Simulation summary

Compound & Space group & Theory & Result \\
\hline
Ba4Pt3Zn & Pmm2 & r2SCAN & interband ε2 (3 eV) 10; interband ε2 (5 eV) 4.0 \\
Y3CuAl3Ge2 & P-62m & r2SCAN & mean Bader basin volume (Y) 15.9 Å³; mean Bader basin volume (Cu) 22.1 Å³; mean Bader basin volume (Al) 15.8 Å³; mean Bader basin volume (Ge) 29.7 Å³ \\
ZrRhGa & P-62m & r2SCAN & permittivity at 633 nm (ε1) 16; permittivity at 633 nm (ε2) 21 \\
TaNb14Sn & P4/mmm & r2SCAN & elastic constant (C11) 247 GPa; elastic constant (C12) 135 GPa; elastic constant (C13) 133 GPa; elastic constant (C33) 250 GPa; elastic constant (C44) 27.9 GPa; elastic constant (C66) 34.7 GPa \\
Pd7Au3In & P1 & r2SCAN & states at Fermi level with spin-orbit coupling 0.44 per eV per atom \\
La10Sb3Te3 & P-62m & r2SCAN+rVV10 & colour CIELAB (L*) 63; colour CIELAB (a*) 14; colour CIELAB (b*) 0.00; colour CIELAB (C*) 14 \\
C12H34Cl2N4O2P2Pt & P-1 & r2SCAN+rVV10 & shear modulus 5.6 GPa; Young's modulus 14.8 GPa; Poisson ratio 0.31; density 1.88 g/cm³; hydrostatic bulk modulus 12.0 GPa; universal anisotropy index 1.7 \\
ordered BaAu3Sn0.5Si0.5 & R-3m & r2SCAN & colour CIELAB (L*) 81; colour CIELAB (a*) -1; colour CIELAB (b*) 5; colour CIELAB (C*) 5 \\